Crystal, Symmetry, Functional, Second-highest principal plasma energy divided by the highest, α_sol (flat surface) [%], "T_vis (daylight, 10 nm thick film) [%]", Localised surface plasmon Q factor (−ε_1/ε_2) for 633 nm light, Optical reflectivity at a wavelength of 633 nm [%], Polarised reflectance contrast ΔR at 633 nm [points]
CaMgAu4, F-43m, r²SCAN, 1, 30, 34, 0.71, 63, 0
cubic TiW2Os, F-43m, r²SCAN, 1, 36, 16, 0.18, 64, 0